Simulation summary

Calculations on CuHfVO5 (P-1) with r²SCAN yield a density ρ of 7.29 g/cm³, a decomposition energy ΔEd (compound minus competing phases) of 59 meV atom⁻¹, an E_coh of 6.21 eV atom⁻¹ and a DOS(EF) of 0.15 per eV per atom.
With r²SCAN, we obtain for TiY₂BaO₆ (#146) a density ρ of 5.51 g/cm³, a decomposition energy ΔEd (compound minus competing phases) of 106 meV atom⁻¹ and an E_coh of 6.73 eV atom⁻¹.
Calculations on Rh₂Mg₃H₁₂ (#201) with r²SCAN yield a density ρ of 3.43 g/cm³, a decomposition energy ΔEd (compound minus competing phases) of 9 meV atom⁻¹ and an E_coh of 2.91 eV atom⁻¹.
With r²SCAN, we obtain for GeIr₂O₆ (#14) a density ρ of 10.00 g/cm³, a decomposition energy ΔEd (compound minus competing phases) of 16 meV atom⁻¹, an E_coh of 5.13 eV atom⁻¹ and a DOS(EF) of 0.30 per eV per atom.